Simulation summary

Task: estimate the rev-vdW-DF2 result for the reaction Si3H8* → SiH3SiH2* + SiH3* on Si-terminated NbSi2(10-12) precovered with 16.9 Nb per nm² (1.53 nm² cell) (remark: this method missed its lab check on clean surfaces' barriers; the surface itself rearranges; the layer rearranges into a lower form than its reference; an adsorbed state may be short-lived; the layer is metastable; only an estimate, as no saddle converged; a reactant or product has no intact minimum).
Answer: reverse activation barrier from the separately adsorbed products 2.71 eV